First-principles data

a collision-limit estimate on ωB97M(2)//PBE0-D3(BJ) predicts that the gas-phase reaction SeBr → Se + Br (remark: not checked against measurements) has an upper bound on log10(k∞/s⁻¹) at 200 °C of -9.8, an upper bound on log10(k∞/s⁻¹) at 300 °C of -5.5 and an upper bound on log10(k∞/s⁻¹) at 400 °C of -2.5.
a collision-limit estimate on ωB97M-V//PBE0-D3(BJ) gives the gas-phase reaction ScCl2(NMe2) → ScCl2 + NMe2 (remark: not checked against measurements) an upper bound on log10(k∞/s⁻¹) at 200 °C of -21.0, an upper bound on log10(k∞/s⁻¹) at 300 °C of -14.0 and an upper bound on log10(k∞/s⁻¹) at 400 °C of -9.0.